Simulation summary

| formula | functional | remark | log10 of the reverse rate coefficient in s⁻¹ per surface site at 300 °C, for unit coverages of the reacting species |
|---|---|---|---|
| the reaction RhO(EtCp)* → RhO* + (EtCp)* on Rh(211) | harmonic transition-state theory on rev-vdW-DF2 | this method missed its lab check on barriers; the saddle has no imaginary mode on a rigid slab; the barrier may be far too high, as the path may not begin at the reactant's lowest pose | 9.8 |